PBEsol gives Hf at the Σ11 (332)[1-10] symmetric tilt grain boundary in bcc Mo (one solute atom per 0.93 nm²) (remark: the same calculation in r2SCAN missed its lab check) a segregation energy from a substitutional site in bulk Mo (negative if bound) (most stable site) of -0.57 eV.